First-principles data

Formula; Space group; Method; Formation enthalpy [eV per atom]
rhombohedral niobium vanadium sulfide Nb2VS3; R32, rhombohedral; DFT (r2SCAN); -1.03
monoclinic As4SeS3Br4; Cm, monoclinic; PET-OMat-S+D3(BJ) (machine-learned potential); -0.44